{"compound": "amorphous 3:1:2 indium-gallium-zinc oxide", "system": "O atom (bonded to 2 In and 1 Zn at 2.01 to 2.14 Å), quenched sample no. 7, free of defects", "method": "r²SCAN with semicore states", "remark": "such values missed their lab check; a learned potential made the glass; the sign means little, as η is near 1", "¹⁷O quadrupole coupling constant (C_Q) [MHz]": 3.16}
{"compound": "amorphous InGaZnO4 with 6.9 OH per nm²", "system": "butanethiol adsorbed, 1.16 nm² cell, gas at 10 Pa", "method": "transition-state theory on optB88-vdW//r²SCAN+rVV10", "remark": "not checked against measurements; one patch of a glass that a learned potential made; the slab has a lower form", "log₁₀ of the equilibrium fractional surface coverage of the undissociated molecule at 250 °C, reactions excluded": -4.7}
{"compound": "substitutional Cl on the O site in amorphous In-Zn-O (In:Zn = 1:1)", "system": "O site, original bond lengths 1.97 Å (Zn) and 2.17, 2.17, 2.22 Å (In), Fermi energy at the CBM, relative to ½Cl2 and ½O2", "method": "DD-PBE0", "remark": "a learned potential made the glass; not checked against measurements; one site in one model", "charged-state formation energy (q = +1) [eV]": 1.59}
{"compound": "CCCCC* decomposition to CCC* + C2* on an Si-terminated IrSi(011) slab with axes labelled so that b < a < c", "method": "RPBE//rev-vdW-DF2", "remark": "not checked against measurements", "ΔrE for separately adsorbed species [eV]": 0.49}
{"compound": "OSG network (SiCOH) of composition Si32C16O48H32 whose bridging units are 25% CH2", "system": "one CO molecule, at one cell's bottleneck, in a ring of 7 Si, 1 C and 6 O atoms, centred 2.02 Å from the nearest atom of the undisturbed glass, closest contact O to H 2.13 Å, at the transition state", "method": "r²SCAN+rVV10", "remark": "the glass is a bond-switching model", "largest harmonic wavenumber of the guest species with the host immobilized [cm-1]": 2170, "2nd largest harmonic wavenumber of the guest species with the host immobilized [cm-1]": 280, "harmonic wavenumber ν̃ of the 3rd highest guest mode in a rigid glass matrix [cm-1]": 250, "4th highest harmonic eigenfrequency of the guest with the glass immobilised [cm-1]": 210, "5th highest harmonic eigenfrequency of the guest with the glass immobilised [cm-1]": 150}
{"compound": "Ta2AlC", "space_group": "P6_3/mmc", "system": "W diffusion by exchange with a vacancy, Al-site substitutional–vacancy pair, vacancy also on the Al site", "method": "PBEsol on r²SCAN geometries", "remark": "the same calculation in r2SCAN missed its lab check; diffusion in real samples may be far faster", "activation energy for diffusion including the vacancy formation energy relative to bulk aluminum [eV]": 4.41}
{"compound": "O vacancy with extra NH, near the a-SiO2/a-InGaZnO4 interface", "system": "1.3 Å into the a-InGaZnO4 from interface 1", "method": "HISS", "remark": "one site in one model; the passivant doesn't stay bonded at the defect; includes a wider rearrangement of the stack; the same calculation in HSE06 missed its lab check", "+3/0 trap level above the valence band edge of amorphous InGaZnO4 [eV]": 1.62}
{"compound": "gas-phase dissociation GaH2Et → GaH2 + C2H5", "method": "B2GP-PLYP-D3(BJ)//ωB97X-D3(BJ)", "remark": "not checked against measurements", "BDE at 0 K [eV]": 2.99}